Calculated properties

ZrN (space group I4/mmm), neutral N vacancy, under -0.75% of biaxial strain in the (001) plane, 32-atom cell; PBE; average outward breathing displacement of the defect's nearest neighbours 0.040 Å; largest displacement of a host atom 0.053 Å
ordered Hf0.5Zr0.5S0.5Se1.5 (space group #156), neutral vacant S site (Va_S), (0001)-oriented, in-plane biaxial strain of +0.75%, supercell size 24 atoms; PBE+D3(BJ); average outward breathing displacement of the defect's nearest neighbours 0.081 Å; largest displacement of a host atom 0.086 Å
ordered SnS1.75Se0.25 (space group #160), neutral vacant Sn site (Va_Sn) (next to 6 S), supercell of 24 atoms; LDA; average outward breathing displacement of the defect's nearest neighbours -0.022 Å; largest displacement of a host atom 0.111 Å
elemental iron (space group #139), neutral lattice vacancy (Va_Fe), supercell of 32 atoms; PBE; average outward breathing displacement of the defect's nearest neighbours -0.019 Å; largest displacement of a host atom 0.036 Å
GaAlNAs (space group P3m1), neutral Al vacancy, 36-atom cell; PBE (remark: doubtful: the result may have an error that comes from the set-up or the analysis); average outward breathing displacement of the defect's nearest neighbours 0.533 Å
ordered Al0.75In0.25N (space group #215), neutral vacant Al site (Va_Al), supercell of 32 atoms; PBE; average outward breathing displacement of the defect's nearest neighbours 0.333 Å; largest displacement of a host atom 0.343 Å
ordered NiGe0.5Si0.5 (space group #25), neutral vacant Si site (Va_Si), supercell of 32 atoms; PBE; average outward breathing displacement of the defect's nearest neighbours -0.038 Å; largest displacement of a host atom 0.152 Å
zinc metasilicate (space group #155), neutral vacant Si site (Va_Si), supercell of 40 atoms; PBEsol; average outward breathing displacement of the defect's nearest neighbours 0.219 Å; largest displacement of a host atom 0.304 Å
CoPtNi (space group #107), neutral antisite Pt on the Ni sublattice (Pt_Ni), supercell of 27 atoms; PBEsol; average outward breathing displacement of the defect's nearest neighbours 0.038 Å; largest displacement of a host atom 0.092 Å
CuAu-type NaBi, neutral vacant Bi site (Va_Bi), supercell of 32 atoms; PBE; average outward breathing displacement of the defect's nearest neighbours -0.016 Å; largest displacement of a host atom 0.078 Å
SrLaCuO4 (space group #107), neutral vacant O site (Va_O) (next to 1 Cu and 1 La), supercell of 35 atoms; PBEsol; average outward breathing displacement of the defect's nearest neighbours 0.074 Å; largest displacement of a host atom 0.176 Å
MgCd2Zn3O6 (space group #21), neutral vacant Zn site (Va_Zn) (site 2 of 2), supercell of 24 atoms; PBE; average outward breathing displacement of the defect's nearest neighbours 0.372 Å; largest displacement of a host atom 0.415 Å
ordered Cs0.25K0.75Cl (space group #221), neutral antisite K on the Cs sublattice (K_Cs), supercell of 32 atoms; PBE; average outward breathing displacement of the defect's nearest neighbours -0.140 Å; largest displacement of a host atom 0.140 Å
fluorite-type LuH2 (space group Fm-3m), neutral Lu vacancy, 24-atom cell; r2SCAN; average outward breathing displacement of the defect's nearest neighbours 0.178 Å; largest displacement of a host atom 0.178 Å
Mo3Al2C (space group #213), neutral vacant Al site (Va_Al), supercell of 24 atoms; PBEsol; average outward breathing displacement of the defect's nearest neighbours -0.044 Å; largest displacement of a host atom 0.519 Å
Ba3HfSn2O9 (space group #123), neutral vacant O site (Va_O) (site 4 of 4), supercell of 30 atoms; r2SCAN; average outward breathing displacement of the defect's nearest neighbours -0.075 Å; largest displacement of a host atom 0.075 Å
NaLaBiI (space group #123), neutral vacant Bi site (Va_Bi), supercell of 32 atoms; PBE; average outward breathing displacement of the defect's nearest neighbours 0.006 Å; largest displacement of a host atom 0.100 Å
Hf3ZrO8 (space group I-42m), neutral Hf vacancy (site 2 of 2), 24-atom cell; PBE; average outward breathing displacement of the defect's nearest neighbours 0.148 Å; largest displacement of a host atom 0.191 Å
ordered Sb2Se1.5Te1.5 (space group #2), neutral vacant Te site (Va_Te) (3-fold site), supercell of 30 atoms; PBE+D3(BJ); average outward breathing displacement of the defect's nearest neighbours -0.155 Å; largest displacement of a host atom 0.425 Å
ordered W0.75Mo0.25Se2 (space group #25), neutral vacant Se site (Va_Se) (site 1 of 4), supercell of 24 atoms; PBE+D3(BJ); average outward breathing displacement of the defect's nearest neighbours -0.078 Å; largest displacement of a host atom 0.098 Å
Hf6ZrInN8 (space group #139), neutral antisite Zr on the Hf sublattice (Zr_Hf), supercell of 32 atoms; PBEsol; average outward breathing displacement of the defect's nearest neighbours 0.033 Å; largest displacement of a host atom 0.033 Å
ordered Cd0.25Mg0.25Zn0.5Se (space group #111), neutral antisite Cd on the Zn sublattice (Cd_Zn), supercell of 32 atoms; PBE; average outward breathing displacement of the defect's nearest neighbours 0.160 Å; largest displacement of a host atom 0.160 Å
Tl3SbS3 (space group #160), neutral vacant Tl site (Va_Tl), supercell of 28 atoms; r2SCAN; average outward breathing displacement of the defect's nearest neighbours 0.129 Å; largest displacement of a host atom 0.232 Å
ordered Ga0.5Al0.5N (space group #156), neutral antisite N on the Al sublattice (N_Al), supercell of 36 atoms; PBEsol; average outward breathing displacement of the defect's nearest neighbours 0.082 Å; largest displacement of a host atom 0.203 Å